First-principles data

[r2SCAN] Mg3Sn(CO3)4 (R32): number of electrons in occupied 2p states per O atom = 4.9, centroid of the occupied O 2p PDOS (E_VBM = 0) = -4.24 eV
[r2SCAN] FePd9Sb2 (P4/mmm, #123): number of electrons in occupied 5p states per Sb atom = 3.1, EF-referenced center of mass of the occupied Sb 5p partial DOS = -5.00 eV
[r2SCAN+rVV10] Cl4TlY (C2/c, #15): number of electrons in occupied 6s states per Tl atom = 2.0, centroid of the occupied Tl 6s PDOS (E_VBM = 0) = -2.68 eV, number of electrons in occupied 6p states per Tl atom = 0.7, number of electrons in occupied 4d states per Y atom = 1.6, number of electrons in occupied 3p states per Cl atom = 5.4, centroid of the occupied Cl 3p PDOS (E_VBM = 0) = -1.94 eV
[r2SCAN+U] BaF6MgNi (P-31c, #163): number of electrons in occupied 5p states per Ba atom = 6.0, centroid of the occupied Ba 5p PDOS (E_VBM = 0) = -9.54 eV, number of electrons in occupied 3d states per Ni atom = 8.1, centroid of the occupied Ni 3d PDOS (E_VBM = 0) = -1.36 eV, number of electrons in occupied 2p states per F atom = 5.8, centroid of the occupied F 2p PDOS (E_VBM = 0) = -2.60 eV
[r2SCAN] BaCuGaPt (R3m, #160): number of electrons in occupied 4s states per Ga atom = 1.4, EF-referenced center of mass of the occupied Ga 4s partial DOS = -6.93 eV, number of electrons in occupied 4p states per Ga atom = 2.7, EF-referenced center of mass of the occupied Ga 4p partial DOS = -3.06 eV
[r2SCAN] CrMo4W5 (P4/mmm, #123): number of electrons in occupied 5d states per W atom = 4.8, EF-referenced center of mass of the occupied W 5d partial DOS = -3.08 eV, number of electrons in occupied 4d states per Mo atom = 5.3, EF-referenced center of mass of the occupied Mo 4d partial DOS = -3.05 eV, number of electrons in occupied 3d states per Cr atom = 5.2, EF-referenced center of mass of the occupied Cr 3d partial DOS = -2.24 eV
[r2SCAN+rVV10] Cl6RbTcTl (P-31c, #163): number of electrons in occupied 4p states per Rb atom = 6.0, centroid of the occupied Rb 4p PDOS (E_VBM = 0) = -9.18 eV, number of electrons in occupied 6s states per Tl atom = 2.0, centroid of the occupied Tl 6s PDOS (E_VBM = 0) = -3.32 eV, number of electrons in occupied 6p states per Tl atom = 0.7, number of electrons in occupied 4d states per Tc atom = 5.1
[r2SCAN] AlCu (Pnma, #62): number of electrons in occupied 3d states per Cu atom = 9.7, EF-referenced center of mass of the occupied Cu 3d partial DOS = -4.24 eV, number of electrons in occupied 3p states per Al atom = 2.5, EF-referenced center of mass of the occupied Al 3p partial DOS = -4.44 eV
[r2SCAN] NiRuAs4 (P2/m): number of electrons in occupied 3d states per Ni atom = 8.7, EF-referenced center of mass of the occupied Ni 3d partial DOS = -2.95 eV, number of electrons in occupied 4d states per Ru atom = 7.3, EF-referenced center of mass of the occupied Ru 4d partial DOS = -2.94 eV, number of electrons in occupied 4s states per As atom = 1.7, EF-referenced center of mass of the occupied As 4s partial DOS = -11.48 eV
[r2SCAN+U] BaCu2O8P2 (P-1, #2): number of electrons in occupied 2p states per O atom = 5.1, centroid of the occupied O 2p PDOS (E_VBM = 0) = -2.94 eV
[r2SCAN] GeRh2Zr2 (C2/c, #15): number of electrons in occupied 4p states per Ge atom = 3.0, EF-referenced center of mass of the occupied Ge 4p partial DOS = -3.52 eV
[r2SCAN] AgCaF6Mg (P42nm, #102): number of electrons in occupied 4d states per Ag atom = 9.3, centroid of the occupied Ag 4d PDOS (E_VBM = 0) = -2.44 eV, number of electrons in occupied 2p states per F atom = 5.8, centroid of the occupied F 2p PDOS (E_VBM = 0) = -2.92 eV
[r2SCAN+rVV10] Ba3LaTe4 (Cmmm, #65): number of electrons in occupied 5p states per Ba atom = 6.0, EF-referenced center of mass of the occupied Ba 5p partial DOS = -14.58 eV, number of electrons in occupied 5d states per La atom = 2.0, number of electrons in occupied 4f states per La atom = 0.2, EF-referenced center of mass of the occupied La 4f partial DOS = -2.67 eV, number of electrons in occupied 5s states per Te atom = 1.8
[r2SCAN+rVV10] FeAgSb6 (C2/m): number of electrons in occupied 3d states per Fe atom = 7.1, EF-referenced center of mass of the occupied Fe 3d partial DOS = -1.72 eV, number of electrons in occupied 4d states per Ag atom = 9.7, EF-referenced center of mass of the occupied Ag 4d partial DOS = -5.78 eV, number of electrons in occupied 5s states per Sb atom = 1.7, EF-referenced center of mass of the occupied Sb 5s partial DOS = -9.50 eV
[r2SCAN] Al5Ni4Pd (P4/mmm, #123): number of electrons in occupied 3d states per Ni atom = 9.0, EF-referenced center of mass of the occupied Ni 3d partial DOS = -2.39 eV, number of electrons in occupied 4d states per Pd atom = 9.4, EF-referenced center of mass of the occupied Pd 4d partial DOS = -4.16 eV, number of electrons in occupied 3p states per Al atom = 2.4, EF-referenced center of mass of the occupied Al 3p partial DOS = -4.54 eV
[r2SCAN] BaH8Na2Pt (P-3m1, #164): number of electrons in occupied 5p states per Ba atom = 6.0, centroid of the occupied Ba 5p PDOS (E_VBM = 0) = -12.71 eV, number of electrons in occupied 5d states per Pt atom = 8.8, centroid of the occupied Pt 5d PDOS (E_VBM = 0) = -4.81 eV, number of electrons in occupied 1s states per H atom = 1.4, centroid of the occupied H 1s PDOS (E_VBM = 0) = -3.38 eV
[r2SCAN] AgS3SnY (Pnma, #62): number of electrons in occupied 4d states per Ag atom = 9.8, centroid of the occupied Ag 4d PDOS (E_VBM = 0) = -3.85 eV, number of electrons in occupied 4d states per Y atom = 1.7, number of electrons in occupied 5s states per Sn atom = 1.8, centroid of the occupied Sn 5s PDOS (E_VBM = 0) = -5.55 eV, number of electrons in occupied 5p states per Sn atom = 1.7
[r2SCAN] Ti4Zn3 (P6/mmm): number of electrons in occupied 3d states per Ti atom = 3.1, EF-referenced center of mass of the occupied Ti 3d partial DOS = -1.02 eV, number of electrons in occupied 3d states per Zn atom = 9.9, EF-referenced center of mass of the occupied Zn 3d partial DOS = -7.27 eV
[r2SCAN+rVV10] Ba2GaAsN (P21/m): number of electrons in occupied 5p states per Ba atom = 5.9, EF-referenced center of mass of the occupied Ba 5p partial DOS = -13.70 eV, number of electrons in occupied 4s states per Ga atom = 1.1, EF-referenced center of mass of the occupied Ga 4s partial DOS = -7.58 eV, number of electrons in occupied 4p states per Ga atom = 1.9, EF-referenced center of mass of the occupied Ga 4p partial DOS = -3.39 eV
[r2SCAN+rVV10] Y5CuTe4 (I4/m): number of electrons in occupied 4d states per Y atom = 2.2, EF-referenced center of mass of the occupied Y 4d partial DOS = -2.56 eV, number of electrons in occupied 3d states per Cu atom = 9.6, EF-referenced center of mass of the occupied Cu 3d partial DOS = -3.16 eV, number of electrons in occupied 5s states per Te atom = 1.6, EF-referenced center of mass of the occupied Te 5s partial DOS = -12.45 eV
[r2SCAN+U] MgMnO10Si4 (P4/ncc, #130): number of electrons in occupied 3d states per Mn atom = 5.1, centroid of the occupied Mn 3d PDOS (E_VBM = 0) = -2.85 eV, number of electrons in occupied 3p states per Si atom = 0.9, centroid of the occupied Si 3p PDOS (E_VBM = 0) = -6.34 eV, number of electrons in occupied 2p states per O atom = 5.2, centroid of the occupied O 2p PDOS (E_VBM = 0) = -4.33 eV
[r2SCAN+U] Cs3Mo4O16P3 (P1, #1): number of electrons in occupied 2p states per O atom = 5.0, centroid of the occupied O 2p PDOS (E_VBM = 0) = -4.37 eV
[r2SCAN] hafnium carbodiimide (Pbcn, #60): number of electrons in occupied 5d states per Hf atom = 1.9, centroid of the occupied Hf 5d PDOS (E_VBM = 0) = -4.37 eV, number of electrons in occupied 2p states per C atom = 1.9, centroid of the occupied C 2p PDOS (E_VBM = 0) = -4.69 eV, number of electrons in occupied 2p states per N atom = 3.9, centroid of the occupied N 2p PDOS (E_VBM = 0) = -3.49 eV
[r2SCAN] Dy3Ga8Rh3 (Immm, #71): number of electrons in occupied 5d states per Dy atom = 2.1, EF-referenced center of mass of the occupied Dy 5d partial DOS = -2.66 eV, number of electrons in occupied 4d states per Rh atom = 8.3, EF-referenced center of mass of the occupied Rh 4d partial DOS = -2.61 eV, number of electrons in occupied 4s states per Ga atom = 1.0, EF-referenced center of mass of the occupied Ga 4s partial DOS = -6.96 eV
[r2SCAN+rVV10] Cs2Er2US6 (C2/m): number of electrons in occupied 5p states per Cs atom = 6.0, centroid of the occupied Cs 5p PDOS (E_VBM = 0) = -8.96 eV, number of electrons in occupied 5d states per Er atom = 1.8, number of electrons in occupied 6d states per U atom = 2.3, number of electrons in occupied 5f states per U atom = 2.8, centroid of the occupied U 5f PDOS (E_VBM = 0) = -0.70 eV
[r2SCAN] FeLa2SnY (P4/mmm, #123): number of electrons in occupied 5d states per La atom = 2.4, EF-referenced center of mass of the occupied La 5d partial DOS = -1.85 eV, number of electrons in occupied 4f states per La atom = 0.3, EF-referenced center of mass of the occupied La 4f partial DOS = -1.14 eV, number of electrons in occupied 4d states per Y atom = 1.8, EF-referenced center of mass of the occupied Y 4d partial DOS = -1.58 eV
[r2SCAN] Ba2Pd2Sn (Immm): number of electrons in occupied 5p states per Sn atom = 3.5, EF-referenced center of mass of the occupied Sn 5p partial DOS = -1.98 eV
[r2SCAN+rVV10] C12H9NO4 (P-1): number of electrons in occupied 2p states per C atom = 2.6, centroid of the occupied C 2p PDOS (E_VBM = 0) = -4.59 eV, number of electrons in occupied 1s states per H atom = 0.7, centroid of the occupied H 1s PDOS (E_VBM = 0) = -5.06 eV, number of electrons in occupied 2p states per O atom = 4.5, centroid of the occupied O 2p PDOS (E_VBM = 0) = -3.19 eV
[r2SCAN] Ge2KLuO6 (C2/c, #15): number of electrons in occupied 4s states per Ge atom = 0.5, centroid of the occupied Ge 4s PDOS (E_VBM = 0) = -7.09 eV, number of electrons in occupied 4p states per Ge atom = 1.0, centroid of the occupied Ge 4p PDOS (E_VBM = 0) = -3.87 eV, number of electrons in occupied 2p states per O atom = 5.0, centroid of the occupied O 2p PDOS (E_VBM = 0) = -2.07 eV
[r2SCAN] Sb2TaZr5 (I4/mcm, #140): number of electrons in occupied 4d states per Zr atom = 3.1, EF-referenced center of mass of the occupied Zr 4d partial DOS = -1.66 eV, number of electrons in occupied 5d states per Ta atom = 4.0, EF-referenced center of mass of the occupied Ta 5d partial DOS = -1.67 eV, number of electrons in occupied 5s states per Sb atom = 1.5, EF-referenced center of mass of the occupied Sb 5s partial DOS = -10.14 eV
[r2SCAN] Ba2CeO6Th (P21/c, #14): number of electrons in occupied 5p states per Ba atom = 5.9, centroid of the occupied Ba 5p PDOS (E_VBM = 0) = -10.87 eV, number of electrons in occupied 5d states per Ce atom = 1.5, centroid of the occupied Ce 5d PDOS (E_VBM = 0) = -2.27 eV, number of electrons in occupied 4f states per Ce atom = 0.9, centroid of the occupied Ce 4f PDOS (E_VBM = 0) = -0.99 eV
[r2SCAN+rVV10] C4H11NO2S (Pmn21): number of electrons in occupied 2p states per C atom = 3.3, centroid of the occupied C 2p PDOS (E_VBM = 0) = -3.39 eV, number of electrons in occupied 1s states per H atom = 0.7, centroid of the occupied H 1s PDOS (E_VBM = 0) = -4.85 eV, number of electrons in occupied 2p states per O atom = 4.8, centroid of the occupied O 2p PDOS (E_VBM = 0) = -2.39 eV